When SrTiO3 in the cubic Pm-3m structure with 6.25% of the Ti atoms replaced by Nb (1.0×10²¹ cm⁻³) (periodic array of neutral dopants, at the undoped r2SCAN lattice, no spin-orbit coupling) is calculated with DFT-r2SCAN (remark: not checked against measurements; forms that distort the whole host were lower), the centre of the Nb d level in the conduction band measured from the top of the valence band is 4.82 eV, the offset from the valence band maximum to the low-energy edge of the niobium d resonance in the conduction band is 4.80 eV, the Nb d-level top in the CB (relative to VBM) is 4.84 eV, the occupied fraction of the conduction-band niobium d level is 0.0 % and the Nb character of the Nb d level in the conduction band is 32 %.